First-principles data

| Crystal | Space group | Method | Remark | Hole conductivity effective mass (directional harmonic mean) [mₑ] |
|---|---|---|---|---|
| Al1 As3 Ga1 In1 | Imm2, #44 | GGA-PBE | doubtful: the gap is so narrow that the bands may be inverted | 0.059 |